DFT results

BaSrSbCl in #160 | r²SCAN | formation energy from the elements: -1.84 eV/atom
La2Ru2GeSi in #99, P = 4 GPa | GGA-PBEsol | frequency of the lowest Γ-point optical mode (negative values denote imaginary frequencies): 99.90 cm^-1